DD-r2SCAN predicts that a Bi_Ga center in ZB GaAs (in its lowest form at each charge) has a defect relaxation volume in charge state +2 at E_F = E_VBM of 21.1 Å³, a defect relaxation volume in charge state +2 at E_F = E_CBM of 57.6 Å³, a sensitivity of the defect formation energy to biaxial tensile strain in the (001) plane, charge state +2, electron chemical potential at the VBM of -113 meV/% and a dE_f/dε (uniaxial stress ∥ [110], tensile ε > 0, q = +2, E_F = E_VBM) of -56 meV/%.